* tetragonal samarium oxybromide (SmOBr) (P4/nmm): HSE06 (remark: 4f levels left out) theoretical E$_{g}$ (direct) 5.59 eV
* tetragonal Li$_{2}$CaAu$_{4}$ (I4/mmm): r2SCAN ρ$_{calc}$ 10.76 g/cm3, energy above the convex hull of competing phases 5 meV atom⁻¹, cohesive energy per atom 3.33 eV atom⁻¹, electronic DOS g(E$_{F}$) 0.26 per eV per atom
* cubic LiZn$_{7}$ (Fm$\bar{3}$m): r2SCAN formation enthalpy -0.04 eV atom⁻¹
* triclinic NbP$_{5}$O$_{15}$ (P1): r2SCAN formation enthalpy -2.27 eV atom⁻¹
* tetragonal RbPt$_{2}$B (P4/mmm): PBEsol net magnetic moment μ 0.00 Bohr magnetons per atom
* trigonal Ag$_{2}$ZnTeI$_{2}$ (P3m1): r²SCAN+rVV10, averaged at 300 K ⟨m$_{h}$*⟩ 1.17 m₀
* trigonal LiY$_{2}$Ir$_{2}$I$_{2}$ (P$\bar{3}$m1): a learned potential, which relaxed it where DFT didn't MLFF-relaxed volume 26.29 Å^3/atom, ΔE$_{f}$ (MLIP-only relaxation) -1.049 eV atom⁻¹, MLIP E$_{hull}$ (MLIP-relaxed structure) 107 meV atom⁻¹
* tetragonal SrPd$_{2}$In$_{2}$ (I4/mmm), wavelength: 633, thickness: 10: PBEsol smallest eigenvalue of the plasma frequency tensor 4.56 eV, reflectivity R(λ = 633 nm) 75 %, plasmonic quality factor −ε$_{1}$/ε$_{2}$ at 633 nm 1.45, lightness index L* 84, a* 3, CIELAB b* 27
* c-boron nitride, carriers: holes: full matrix elements in PBEsol, on HSE06's bands mobility of holes computed using the full matrix elements 390 cm²/(V s)
* cubic Ca$_{3}$Ni$_{4}$Ga$_{4}$ (I$\bar{4}$3m): r2SCAN formation enthalpy -0.51 eV atom⁻¹
* monoclinic samarium orthoantimonate (SmSbO$_{4}$) (P2$_{1}$/c): r2SCAN ρ$_{calc}$ 7.16 g/cm3, energy above the convex hull of competing phases -65 meV atom⁻¹
* orthorhombic TlP$_{2}$N$_{3}$F$_{2}$ (Fdd2): HSE06 theoretical band gap 5.31 eV
* triclinic Na$_{2}$As$_{2}$SeS$_{3}$ (P1), wavelength: 1550: at 1550 nm, r²SCAN carried to HSE06's gap by Miller's rule highest phase-matchable effective SHG coefficient at 1550 nm 16.31 pm/V, phase-matched figure of merit d_eff²/n³ at 1550 nm 20.28 pm²/V², powder SHG coefficient at 1550 nm 38.74 pm/V, co-polarized second-harmonic d coefficient at 1550 nm along the optimal direction 88.56 pm/V
* rhombohedral Li$_{4}$BeN$_{2}$ (R$\bar{3}$m): HSE06 theoretical E$_{g}$ (direct) 3.62 eV
* Sc3GeB (Pm-3m): r2SCAN formation enthalpy -0.59 eV atom⁻¹
* trigonal Ge$_{2}$SiO$_{6}$ (P312): HSE06 theoretical E$_{g}$ (direct) 4.12 eV